First-principles data

According to ωB97M-V/SMD//B3LYP-D4, the water-mediated, AcOH-assisted scission of the Si–N bond in Si(NH2)3–N(SiH3)2 (silicon nitride cluster model) in aqueous solution (extra explicit waters: 3, etchant: 1 M, mechanism: associative) (remark: this method missed its lab check; probably overstates the barrier, as another protonated group would leave first; ωB97M-V's Si-N barriers are far below those from measured etch rates) has a Gibbs energy barrier at 25 °C (largest rise from the reactants or any minimum reached first, even off the path) of 60.6 kJ/mol and a log10 of the Eyring rate per bond in s⁻¹ (25 °C, 1 mol/L of etchant) of 2.2.

According to GGA-PBEsol, the complex formed by an interstitial N atom and a vacant Mo site in Mo5Si3 (space group #140) (vacancy on the 16k Mo site, in a hole beside the vacant site) (remark: not checked against measurements) has a formation energy relative to that of N's most stable site (extreme Mo-rich limit, where a native defect costs no energy) of 1.90 eV, a formation energy relative to that of N's most stable site (extreme Si-rich limit, where a native defect costs no energy) of 0.72 eV and a formation energy relative to that of N's most stable site (chemical potentials midway between their two extremes) of 1.14 eV.

At the r2SCAN+rVV10//rev-vdW-DF2 level, the reaction Ni(Me-amd)* → Ni(CH3NC(CH3)NCH2)* + H* on Al-terminated Ni2Al3(10-11) (Me-amd: N,N'-dimethylacetamidinate) (remark: this method puts whole depositions too far uphill) shows a reaction energy (each species adsorbed separately) of -0.22 eV.

According to HSE06 ΔSCF on r2SCAN+rVV10 geometries, an O atom (in OH; bonded to H, and to 2 La of the surface; accepting an H bond from O) of reacted H2O2 (split into 2 × OH (on La)) on bare hexagonal La2O3(0001) (coverage 0.83 per nm²) (remark: its lab check passed, but had no case like this; the substrate's O line converged slowly; other products may be lower; a little less sure, as it converged slowly) has a core-level O 1s binding-energy shift (relative to the substrate's own line) of 2.03 eV.